## M-TaYO₄
PW91 results
remark: doubtful: it includes the strain energy of another functional's geometry
total-energy difference E − E_P4̄m2: -218.1 meV per atom